Calculated properties

C5FeO5 (C2/c) (P = 1.5 GPa) was studied in HSE06+D3, where its CBM effective mass equals 3.08 mₑ.

Within TM, In2Al3N5 (C2/m) (+2% (001) biaxial strain) is found to have a CBM effective mass of 0.20 mₑ.

CrAlF6 (Fm-3m) was studied in r2SCAN, where its CBM effective mass equals 1.62 mₑ.

Mg2PN3 (Cmce) was studied in PBEsol, where its CBM effective mass equals 0.41 mₑ.

sodium metagallate (R-3m) (using the AgGaO2 cell parameters) was studied in optB88-vdW, where its CBM effective mass equals 0.24 mₑ.

Within r2SCAN, C2H6N4Se2 (P21/c) is found to have a CBM effective mass of 3.67 mₑ.

wurtzite CdSe (P63mc) was studied in optB88-vdW, where its CBM effective mass equals 0.05 mₑ. As measured, it has an electron mass of 0.13 m_e (wurtzite, 300 K).

C2H8N4O3 (P21/c) (P = 2 GPa) was studied in HSE06+D3(BJ), where its CBM effective mass equals 3.15 mₑ.

Within r2SCAN, In3Al2P3As2 (R3m) is found to have a CBM effective mass of 0.10 mₑ.

Within MGGAC, NaAgO2 (Pmmm) is found to have a CBM effective mass of 0.65 mₑ.

LiScHf2O6 (R3) was studied in N12-SX, where its CBM effective mass equals 1.58 mₑ.

Within rVV10, C4H12Cl2PtS2 (P21/c) (at 1 GPa) (remark: doubtful) is found to have a CBM effective mass of 1.28 mₑ.

La2STeH2 (P-3m1) (+3% [1-100] uniaxial strain) was studied in PBEsol, where its CBM effective mass equals 0.32 mₑ.

sodium tetrathioarsenate (I-43m) was studied in PBEsol, where its CBM effective mass equals 0.56 mₑ.

Within PBEsol, an atomically thin sheet of plumbous iodide (in-plane εxx = εyy = +0.5%) is found to have a CBM effective mass of 0.25 mₑ.

RuGa2 (Fddd) (on the lattice of FeGa2) was studied in PBEsol (remark: doubtful: the gap is so narrow that the bands may be inverted), where its CBM effective mass equals 2.13 mₑ.

HfTiMo2O10 (P-1) (+2.4% uniaxial strain along [001]) was studied in r2SCAN, where its CBM effective mass equals 1.15 mₑ.

MgCu2TiTe4 (I-42m) was studied in HSE06 (remark: doubtful), where its CBM effective mass equals 0.62 mₑ.

MgCuInTe3 (Cm) was studied in PBEsol, where its CBM effective mass equals 0.07 mₑ.

Within r2SCAN, ZnGaAlS4 (I-4) (+2.4% biaxial strain in the (001) plane, other dimensions held) is found to have a CBM effective mass of 0.26 mₑ.

ZnSnS3 (R-3) was studied in BEEF-vdW, where its CBM effective mass equals 0.16 mₑ.

δ-oxovanadium(V) phosphate (-1% [001] uniaxial strain) was studied in r2SCAN, where its CBM effective mass equals 2.86 mₑ.

Within r2SCAN+rVV10, C6H12N2PdS4 (P-1) (remark: doubtful) is found to have a CBM effective mass of 5.77 mₑ.

Within SCAN+rVV10, tetrabromomethane (I-42m) (P = 1 GPa) is found to have a CBM effective mass of 1.02 mₑ.

Within LDA, ScGaO3 (P63/mmc) (using the ScInO3 cell parameters) is found to have a CBM effective mass of 0.24 mₑ.

Within PBEsol, RbNa2VO4 (I-42m) (on the lattice of KNa2VO4) is found to have a CBM effective mass of 2.09 mₑ.

Li2MgSiS4 (I-4) ((001) biaxial strain, ε∥ = +2%, ε⊥ = 0) was studied in r2SCAN, where its CBM effective mass equals 0.50 mₑ.

TiRuFeGe (F-43m) was studied in r2SCAN+rVV10 (remark: doubtful), where its CBM effective mass equals 1.29 mₑ.

C22H8NiO6S12 (P21/c) was studied in rSCAN (remark: doubtful: the result may have an error that comes from the set-up or the analysis), where its CBM effective mass equals 2.13 mₑ.

Within mBJ, CaTaNO2 (Imma) is found to have a CBM effective mass of 0.38 mₑ.

Within HSE06, CN (Pnnm) (P = 8 GPa) (remark: doubtful: the k-points may have missed a band edge, or a crossing of bands) is found to have a CBM effective mass of 1.00 mₑ.

BaYLiTe3 (P21/m) was studied in PBEsol, where its CBM effective mass equals 0.40 mₑ.